Calculated properties

* the reaction MoOF2* → MoF2* + O* on Mo(111): optB88-vdW//rev-vdW-DF2 (remark: this method puts whole depositions too far uphill) reaction energy (each species adsorbed separately) 0.15 eV
* thermal ALD of NiAl on Al/Ni-terminated NiAl(110) using NiCl2, Al(CH3)3 and H2 in sequence, doses: 10 Pa for 2 s then 100 Pa for 10 s then 100 Pa for 10 s, with 5 s purges: a mean-field microkinetic model on optB88-vdW//rev-vdW-DF2 (worse than guessing on published processes) (remark: this model missed its lab check; growth from the precursor alone may be false; a dose's limit may be the assumed depth at some temperatures) lowest temperature of the ALD window (scanned from 50 to 400 °C) 350 °C, highest temperature of the ALD window (scanned from 50 to 400 °C) 350 °C
* reaction Cu(iPr-amd)* → Cu* + iPr-amd* on Cu(111), iPr-amd: N,N'-diisopropylacetamidinate: harmonic transition-state theory on rev-vdW-DF2 (remark: this method missed its lab check on barriers) log10 of the forward rate constant in s⁻¹ (200 °C) 8.2, log10 of the forward rate constant in s⁻¹ (300 °C) 8.9, log10 of the forward rate constant in s⁻¹ (400 °C) 9.4, log10 of the backward rate constant in s⁻¹ (300 °C, per site at unit coverages) 10.3, log10 of the reaction probability per collision from the gas (300 °C) 0.0
* conversion of cyclo[CCHCHCHCHCH]* to cyclo[CCCHCHCHCH]* + H* over Si-terminated t-WSi2(112) (t = tetragonal): harmonic transition-state theory on rev-vdW-DF2 (remark: this method missed its lab check on barriers) log10 of the forward rate constant in s⁻¹ (200 °C) -3.0, log10 of the forward rate constant in s⁻¹ (300 °C) -0.3, log10 of the forward rate constant in s⁻¹ (400 °C) 1.6, log10 of the backward rate constant in s⁻¹ (300 °C, per site at unit coverages) 1.0
* Ru (P6_3/mmc, no. 194), Mn solute–vacancy exchange jump into a neighboring Ru site, migration path of 2.64 Å, initial-to-final site vector (0.33, 0.67, 0.5) in crystal coordinates: PBEsol + a wind-force scattering model (remark: the same calculation in r2SCAN missed its lab check; its sign is often wrong in transition metals) electron-wind coefficient K, the wind's effective charge times the resistivity (negative if pushed along the electron flow) (current along the jump) 43 μΩ cm
* Al(C2H5)Cl2 adsorbed on Al-terminated Al3Ti(110): rev-vdW-DF2 zero-point energy change on adsorption 0 eV, net Bader charge on the adsorbate -1.09 e, work function change on adsorption (one adsorbate per 1.4 nm²) 0.29 eV, highest harmonic wavenumber of the adsorbate 2967 cm-1
* amorphous phase of In-Ga-Zn-O with 1:1:2 cation stoichiometry, In atom (bonded to 4 O; to 5 O without the defect; 2.91 Å from the defect) at an O vacancy (charge 0; the missing O was bonded to 3 In and 1 Zn; nearest metals In at 1.8 Å, Zn at 1.8 Å, In at 2.2 Å, In at 2.9 Å and Zn at 3.7 Å): LAK on r2SCAN geometries (remark: such values missed their lab check, which had only other elements; a learned potential made the glass) quadrupole coupling C_Q of ¹¹⁵In -389 MHz
* reaction Ir(acac)3(g) + Al(CH3CH(CH2)CH3)3(g) → IrAl(s) + 9/2 CH2CCHCCH(g) + 3/2 CO2(g) + 3 CO(g) + 15 H2(g), acac: acetylacetonate: ωB97M(2) with measured sublimation enthalpies and rev-vdW-DF2's formation energy of the solid (remark: the same calculation in ωB97M-V missed its lab check) reaction enthalpy at 298 K 23.97 eV